| formula | space group | case | method | remark | result |
|---|---|---|---|---|---|
| CoAg | P-6m2 | uniaxial strain ε = -2.4% along [11-20] | SevenNet-0 (machine-learned potential) | - | strain-induced change in total energy 4.545 meV atom⁻¹; uniaxial normal stress (compression negative) -4.448 GPa |
| NaBiS2 | R-3m | under biaxial strain of +2.25% in the (0001) plane | DFT (LDA) | - | strain-induced change in total energy 6.953 meV atom⁻¹; mean in-plane stress (negative in compression) 2.097 GPa |
| GaB5P6 | Cm | +1.5% biaxial strain in the (001) plane | DFT-PBE | - | strain-induced change in total energy 6.546 meV atom⁻¹; mean in-plane stress (negative in compression) 5.308 GPa |
| CeMo2CSi2 | P4/mmm | +1% biaxial strain in the (110) plane | DFT-PBEsol | - | strain-induced change in total energy 2.600 meV atom⁻¹; mean in-plane stress (negative in compression) 2.958 GPa |
| Cs2KInI6 | Fm-3m | under biaxial strain of -1.2% in the (001) plane | DFT-PBE | - | strain-induced change in total energy 1.627 meV atom⁻¹; mean in-plane stress (negative in compression) -0.469 GPa |
| TiSiC2 | P63mc | +3% biaxial strain in the (0001) plane | PET-MAD-S 1.6 (machine-learned potential) | - | strain-induced change in total energy 24.27 meV atom⁻¹; mean in-plane stress (negative in compression) 10.50 GPa |
| Ga2AlPAs2 | Imm2 | +1.2% uniaxial strain along [001] | DFT-PBE | - | strain-induced change in total energy 0.776 meV atom⁻¹; uniaxial normal stress (compression negative) 0.963 GPa |
| PbSnSTe | Pmm2 | +1% biaxial strain in the (001) plane | SevenNet-l3i5 (machine-learned potential) | - | strain-induced change in total energy 1.091 meV atom⁻¹; mean in-plane stress (negative in compression) 0.542 GPa |
| In5BN4P2 | P3m1 | under biaxial strain of +2% in the (0001) plane | DFT-PBEsol | - | strain-induced change in total energy 8.445 meV atom⁻¹; mean in-plane stress (negative in compression) 4.063 GPa |
| CoPtNi | Imm2 | uniaxial strain ε = +0.75% along [100] | CHGNet 0.3.0 (machine-learned potential) | - | strain-induced change in total energy 0.301 meV atom⁻¹; uniaxial normal stress (compression negative) 0.922 GPa |
| Sn3MgO4 | Amm2 | (001)-plane biaxial strain: +1.6%, cell clamped out of plane | PET-MAD-S 1.6+D3(BJ) (machine-learned potential) | - | strain-induced change in total energy 5.116 meV atom⁻¹; mean in-plane stress (negative in compression) 2.833 GPa |
| Ba2LaCu2TlO7 | Pmm2 | ε = +1% along [001], all other strain components zero | DFT-PBEsol | - | strain-induced change in total energy 0.682 meV atom⁻¹; uniaxial normal stress (compression negative) 1.774 GPa |
| ZnSiO3 | R32 | under biaxial strain of -1% in the (0001) plane | DFT-PBE | - | strain-induced change in total energy 3.083 meV atom⁻¹; mean in-plane stress (negative in compression) -5.051 GPa |
| MnCoPtNi | Pmm2 | under biaxial strain of +0.5% in the (100) plane | SevenNet-0 (machine-learned potential) | - | strain-induced change in total energy 0.651 meV atom⁻¹; mean in-plane stress (negative in compression) 1.679 GPa |
| FePtNi6 | P4/mmm | +3.38% shear strain between [100] and [001] | PET-OMat-S (machine-learned potential) | - | strain-induced change in total energy 4.979 meV atom⁻¹; shearing stress (τ) 4.094 GPa |
| CdMnCl4 | - | atomically thin sheet, biaxially strained in plane by +3.6% | MACE-MPA-0 (machine-learned potential) | - | strain-induced change in total energy 13.86 meV atom⁻¹; mean normal membrane stress (tension positive) 1.333 N/m |
| Cd5HgS6 | Cm | under biaxial strain of +1% in the (001) plane | DFT-PBEsol | - | strain-induced change in total energy 1.326 meV atom⁻¹; mean in-plane stress (negative in compression) 0.989 GPa |
| ordered Al0.75Ga0.25As | P-43m | under biaxial strain of +3% in the (111) plane | DFT-r2SCAN | doubtful: it includes the strain energy of another functional's geometry | strain-induced change in total energy 36.44 meV atom⁻¹ |
| CrCuSeTe | P3m1 | uniaxial strain ε = -0.8% along [0001] | MACE-MPA-0 (machine-learned potential) | - | strain-induced change in total energy 0.199 meV atom⁻¹; uniaxial normal stress (compression negative) -0.385 GPa |
| InGa2AlO6 | R3 | under biaxial strain of -1% in the (0001) plane | WC | - | strain-induced change in total energy 2.937 meV atom⁻¹; mean in-plane stress (negative in compression) -4.648 GPa |
| LiMg | P-6m2 | under biaxial strain of +1.5% in the (10-10) plane | MEAM (force field) | doubtful | strain-induced change in total energy -2.264 meV atom⁻¹; mean in-plane stress (negative in compression) -0.784 GPa |
| BaSrTi2O6 | Amm2 | uniaxial strain ε = -4.5% along [001] | PET-OMAD-S+D3(BJ) (machine-learned potential) | - | strain-induced change in total energy 22.32 meV atom⁻¹; uniaxial normal stress (compression negative) -14.22 GPa |
| HfZrO4 | P-4m2 | +2.4% biaxial strain in the (001) plane, other dimensions held | DFT-PBE | - | strain-induced change in total energy 21.51 meV atom⁻¹; mean in-plane stress (negative in compression) 12.26 GPa |
| Li2TaNbO6 | C2 | uniaxial strain ε = -2% along [010] | MACE-MPA-0+D3(BJ) (machine-learned potential) | - | strain-induced change in total energy 2.367 meV atom⁻¹; uniaxial normal stress (compression negative) -3.139 GPa |
| CdZn5S5Se | P3m1 | under biaxial strain of +1.6% in the (10-10) plane | DFT-PBE | - | strain-induced change in total energy 3.683 meV atom⁻¹; mean in-plane stress (negative in compression) 1.789 GPa |
| B20 RuGe | - | under biaxial strain of +1.5% in the (001) plane | PET-OMat-S (machine-learned potential) | - | strain-induced change in total energy 4.047 meV atom⁻¹; mean in-plane stress (negative in compression) 2.956 GPa |
| AuIn4 | Ccce | +3% shear strain between [001] and [010] | MACE-MPA-0 (machine-learned potential) | - | strain-induced change in total energy 0.179 meV atom⁻¹; shearing stress (τ) 0.073 GPa |
| pyrochlore Cd2Ta2O7 | - | under biaxial strain of +4.5% in the (110) plane | DFT-PBEsol | - | strain-induced change in total energy 46.11 meV atom⁻¹; mean in-plane stress (negative in compression) 12.49 GPa |
| cubic Na3SbSe4 | I-43m | +2.4% biaxial strain in the (001) plane | PBE+D3(BJ) | - | strain-induced change in total energy 3.514 meV atom⁻¹; mean in-plane stress (negative in compression) 0.981 GPa |
| NaSn2As2 | R-3m | under biaxial strain of +0.75% in the (0001) plane | PET-OMAD-S (machine-learned potential) | - | strain-induced change in total energy 0.905 meV atom⁻¹; mean in-plane stress (negative in compression) 0.733 GPa |
| Li5TaO5 | C2/m | uniaxial strain ε = -0.8% along [100] | rSCAN | - | strain-induced change in total energy 0.386 meV atom⁻¹; uniaxial normal stress (compression negative) -1.275 GPa |
| Na2Sr2CS | P-6 | uniaxial strain ε = -1.5% along [0001] | SevenNet-l3i5+D3(BJ) (machine-learned potential) | - | strain-induced change in total energy 0.772 meV atom⁻¹; uniaxial normal stress (compression negative) -0.796 GPa |